Computed values

transition-state theory on r²SCAN+rVV10 predicts that the reaction Hf(NMe2)4 → C8H23HfN4* + H* (by C-H scission; Hf(NMe2)4 = tetrakis(dimethylamido)hafnium) at a full inhibitor layer of bis(dimethylamino)dimethylsilane (bound by SiMe2(NMe2)2 → SiC6H17N2* + ½ H2; 1.9 per nm²), less one molecule per cell, on clean Ru(0001) (1.57 nm² surface unit cell, gas-phase pressure of 10 Pa) (remark: not checked against measurements; an unconfirmed saddle; with estimated vibrations) has an activation energy for reaction out of the adsorbed state from the Arrhenius equation at 250 °C of 0.25 eV, a log10 A (s⁻¹), reaction from the adsorbed state, 250 °C of 8.6, a log10 of the rate constant from the adsorbed state in s⁻¹ at 250 °C of 6.2, a log10(k_rev/s⁻¹) at 250 °C of 3.0 and a log10 of the reactive sticking probability at 250 °C of -2.5.

ωB97M-V//r²SCAN+rVV10 predicts that the reaction O-H* + HfCl4 → O-HfCl3* + HCl (first ligand exchange) on GaAs(110), with one OH on each top Ga and one H on each top As (1.35 nm² cell) (remark: r2SCAN+rVV10 missed its lab check on barriers) has an activation barrier from the adsorbed state of 0.71 eV, a ΔE‡ measured from the infinitely separated reactants of -1.15 eV, a reverse barrier height with respect to the products in their adsorbed state of 0.12 eV and an overall energy barrier including desorption (largest rise from any state to a later one) of 0.79 eV.

B3LYP-D4/C-PCM predicts that Si–Si bond oxidation by H2O2 in the presence of HCl in water (Si(SiH3)(OH)2-SiH3 cluster model of Si) (nonconcerted oxidation, 3 additional explicit H₂O, 1 M preformed etchant complex) (remark: this method missed its lab check) has a Gibbs free energy rise ΔG (25 °C, between the two barrier-defining points of ωB97M-V) of 69.2 kJ/mol.

B2GP-PLYP-D3(BJ)//ωB97X-D3(BJ) predicts that gaseous CoCp(CO) (name: carbonyl(cyclopentadienyl)cobalt) (remark: not checked against measurements; the double hybrid and the other functionals disagree; an electronic state is unsure) has a VEA of -0.46 eV.

LDA on r²SCAN+rVV10 geometries predicts that an unsupported 6-cation-layer Hf0.5Zr0.5O2 (001) slab cleaved from the tetragonal P42/nmc phase (orientation given in the axes of a 3.6 × 3.6 × 5.2 Å cell, Hf planes alternating with Zr planes, 2 HF per surface, in-plane cell area 26 Å²) (remark: not checked against measurements; it may have no barrier to the lower form; sensitive to the arrangement of H; only metastable) has a magnitude of the vacuum-level step across the film of 0.00 eV.

LAK on r²SCAN geometries gives an O atom (bonded to 1 Ga and 3 Zn; to 1 Ga and 2 Zn without the defect; 2.82 Å from the defect) at an O vacancy holding two H (charge 0; as two H on metals; the missing O was bonded to 2 In, 1 Ga and 1 Zn; nearest metals In at 2.1 Å, In at 2.1 Å, Ga at 2.3 Å, Zn at 2.8 Å and Ga at 3.3 Å) in amorphous indium gallium zinc oxide with an atomic ratio of In:Ga:Zn = 3:1:2 (remark: such values missed their lab check; a learned potential made the glass; includes a lasting rearrangement of the glass) a nuclear quadrupole coupling constant C_Q of ¹⁷O of 2.99 MHz.

r²SCAN on HSE06 geometries gives iron at the gallium position in monoclinic Ga2O3 (charge 0, spin 5/2, on the Ga site with 6 O at a mean 2.00 Å, about Cs symmetry, nucleus: Ga with 4 O at 1.83 to 1.86 Å, 3.34 Å from the atom with the most spin, mean of 2 alike) a ⁶⁹Ga quadrupole coupling constant of 15.6 MHz and an atomic spin population (Voronoi partitioning) of 0.006 electrons.

transition-state theory on optB88-vdW//r²SCAN+rVV10 (no better than guessing on published processes) gives the initial uptake of tricarbonyl(2,3-dimethylbutadiene)ruthenium after the inhibitor butanal (100 Pa; a layer with a one-molecule gap in each cell wherever it stays) on pristine Ru(0001) compared with an amorphous Si3N4 surface carrying 4.3 NH2 and 4.3 NH groups per nm² (under 10 Pa of precursor) (remark: r2SCAN+rVV10 missed its lab check on sticking probabilities; first steps on ideal surfaces, not a film's selectivity; one patch of a glass that a learned potential made; the slab has a lower form; this approach missed its lab check on selectivity; uptake on Ru(0001) may be too high) a log10(R_Ru(0001)/R_Si3N4) for uptake at 150 °C of 14.2, a log10(R_Ru(0001)/R_Si3N4) for uptake at 250 °C of 12.3 and a log10(R_Ru(0001)/R_Si3N4) for uptake at 350 °C of 10.8.

LC-ωPBE-D3(BJ)/SMD//B3LYP-D4 gives the breaking in water of the titanium–oxygen bond of Ti(OH)3-OTi(OH)3, a cluster mimicking TiO2, by NH2OH binding through its own oxygen (microsolvated by 3 additional H2O, etchant at 1 M, associative route (new group binds the metal first), not the lowest identified) (remark: this method missed its lab check; the metal has fewer neighbors than in many solids, so may react far more easily than its film; the metal may hold too few waters; ωB97M-V's barriers on metals are below measured ones; forms with a further bridge, which can be much lower, were left out) an activation free energy at 25 °C (largest rise from the reactants or any earlier minimum) of 38.2 kJ/mol.

r²SCAN on r²SCAN+rVV10 geometries predicts that a C atom (bonded to 2 H, O and C) of intact adsorbed EtOH on hydroxylated m-HfO2(-111) slab with 2.3 singly coordinated and 2.3 bridge-bonded OH groups per nm² of surface (at a coverage of 0.76/nm²) has a net Bader charge of the carbon atom in the ground state of 0.48 e, a Bader charge on C in the core-hole state, including the charge of the hole of -0.60 e and an extra electrons in the adsorbate's Bader volumes with the core hole relative to the ground state (overestimate of charge transfer) of 0.13.

r²SCAN predicts that platinum at the molybdenum position in alpha-MoSi2 in I4/mmm, No. 139 (remark: not checked against measurements) has a P_min, lowest principal value of the elastic dipole tensor Pij (P > 0 for expansion) of -1.7 eV, a P2, elastic dipole tensor eigenvalue with P1 ≤ P2 ≤ P3 (positive for expansion) of 5.1 eV and a largest eigenvalue of the defect force-dipole tensor (positive when the defect expands the lattice) of 5.1 eV.

r²SCAN+rVV10//rev-vdW-DF2 gives Mo(N(CH3)2)4 adsorbed on Mo(110) precovered with 3.4 C2H5 per nm² (lateral cell area: 1.75 nm²) (remark: the same calculation in rev-vdW-DF2 missed its lab check on clean surfaces; an adsorbed state may be short-lived) an adsorption energy relative to that on the clean surface (positive = destabilized) of 1.74 eV.

HSE predicts that C on Si's site in alpha-quartz SiO2 in P3221 (net spin 1 μB at charge +1 and 0 μB at charge 0) has a configuration-coordinate difference ΔQ between the q = +1 and q = 0 equilibrium geometries of 5.98 amu^½ Å and a peak atomic displacement for the +1/0 charge-state pair of 0.76 Å.

rev-vdW-DF2 on r²SCAN+rVV10 geometries gives the reaction Si-O + NH3 → Si-NH2 + H-O of one molecule with one Si-O bond in phosphosilicate glass with one P to eight Si (modelled as Si32P4O74) (at one 1.62 Å bond picked as typical, with the attacked Si bonded to 4 O, and the leaving O to 2 Si at an angle of 131° to the bond) (remark: the same calculation in r2SCAN+rVV10 missed its lab check on reaction energies; the glass is a bond-switching model) a reaction energy ΔE referenced to the isolated molecule and the bare glass, negative if favorable of 0.98 eV.

transition-state theory on rev-vdW-DF2//r²SCAN+rVV10 gives the reaction O-[C3H9Si]* + MoCl5 → O-MoCl4* + [C3H9Si]Cl at a full inhibitor layer of (dimethylamino)trimethylsilane (bound by SiMe3(NMe2) + H* → SiC3H9* + C2H7N; 2.8 per nm²) on Cu2O(100) with 5.6 bridging OH per nm² (a model of copper's native oxide) (1.43 nm² cell, gas at 10 Pa) (remark: not checked against measurements; an unconfirmed saddle; its electronic state is in doubt; the adsorbed precursor is ionized, so this holds only at about one per cell; with estimated vibrations) a log10 of the rate constant from the adsorbed state in s⁻¹ at 400 °C of -9.2.

rev-vdW-DF2 gives Rh7B3 in P6_3mc, No. 186 (remark: not checked against measurements) a formation energy per atom of -0.23 eV per atom.